Simulation summary

With DD-PBE0 on HSE06 geometries, we obtain for Al on Si's site in Si2N2O (Cmc21) (charge +1, spin 1, about C1 symmetry, nucleus: Si with 1 O at 1.60 Å and 3 N at 1.70 to 1.77 Å, 1.77 Å from the atom with the most spin, mean of 2 alike) (remark: the isotropic part lacks core polarization) a Si-29 contact hyperfine constant of 12.8 MHz and an axial spin-dipolar term b of the ²⁹Si A-tensor (A∥ = a_iso + 2b) of -0.15 MHz.

With hybrid DFT (HSE06), we obtain for Ge on Si's site next to interstitial N in diamond cubic Si (Fd-3m) (charge 0, spin 1/2, about Cs symmetry, nucleus: Si with 4 Si at 2.36 to 2.45 Å, 5.67 Å from the atom with the most spin) (remark: the isotropic part lacks core polarization) a Si-29 contact hyperfine constant of -86.8 MHz and an axial spin-dipolar term b of the ²⁹Si A-tensor (A∥ = a_iso + 2b) of -6.36 MHz.

Calculations on an arsenic-for-nitrogen substitution in beta-silicon nitride (charge +1, spin 1/2, on the N site with 3 Si at a mean 1.73 Å, about C3h symmetry, nucleus: Si with 4 N at 1.73 to 1.77 Å, 3.38 Å from the atom with the most spin, mean of 6 alike) with DD-PBE0 on HSE06 geometries (remark: this charge is never the stable one; the isotropic part lacks core polarization) yield a Si-29 contact hyperfine constant of 2.54 MHz and an axial spin-dipolar term b of the ²⁹Si A-tensor (A∥ = a_iso + 2b) of -0.47 MHz.

Calculations on F on C's site in 3C-SiC (F-43m) (3C polytype, charge +2, spin 1/2, about C3v symmetry, nucleus: Si with 3 C at 1.81 to 1.82 Å, with the most spin, mean of 3 alike) with DD-PBE0 on HSE06 geometries (remark: probably depends on the cell's size; the isotropic part lacks core polarization) yield a Si-29 contact hyperfine constant of -23.8 MHz and an axial spin-dipolar term b of the ²⁹Si A-tensor (A∥ = a_iso + 2b) of -13.6 MHz.